First-principles data

Calculations on Sb_{Y}⁰ in a sheet of GeYSbTe₄ (28-site supercell) with rVV10 yield a separation of the outermost nuclei along the surface normal of 11.62 Å, an average outward breathing displacement of the defect's nearest neighbours of 0.073 Å and a maximum host-atom displacement of 0.332 Å.

With LDA, we obtain for F_{S} in a sheet of SnSSe (14.3% F substitution) a separation of the outermost nuclei along the surface normal of 3.104 Å, an average distance from the dopant site to its 3 nearest neighbors of 2.386 Å and a change in the in-plane area per atom of -0.252 %.

With PBE, we obtain for As_{S} in a sheet of zirconium disulphide (biaxial strain ε_∥ = +1%, As doping level 7.14%) a separation of the outermost nuclei along the surface normal of 3.106 Å, an average distance from the dopant site to its 3 nearest neighbors of 2.720 Å and a change in the in-plane area per atom of 0.000 %.

With PBE, we obtain for a (001) film of NiH (about 7 Å thick, with Li for the outermost Ni) a separation of the outermost nuclei along the surface normal of 5.574 Å and a substituent–host nearest-neighbor distance in the film of 1.867 Å.

With r2SCAN, we obtain for a (111) slab of calcium difluoride (roughly 9 angstroms thick) (remark: doubtful) a separation of the outermost nuclei along the surface normal of 7.958 Å.

With r2SCAN, we obtain for Bi_{Te}⁰ (site 7 of 9) in a sheet of Bi₅SbTe₉ (30-site supercell) a separation of the outermost nuclei along the surface normal of 7.770 Å, an average outward breathing displacement of the defect's nearest neighbours of -0.097 Å and a maximum host-atom displacement of 0.133 Å.

Calculations on a neutral Bi-on-Te antisite in a sheet of Bi2Te2Se (35-atom cell) with PBE yield a separation of the outermost nuclei along the surface normal of 7.544 Å, an average outward breathing displacement of the defect's nearest neighbours of -0.094 Å and a maximum host-atom displacement of 0.094 Å.

With PBEsol, we obtain for V_{Sn}⁰ (next to 3 S and 3 Se) in a sheet of Sn₃S₄Se₂ (27-site supercell) a separation of the outermost nuclei along the surface normal of 3.333 Å, an average outward breathing displacement of the defect's nearest neighbours of -0.383 Å and a maximum host-atom displacement of 2.267 Å.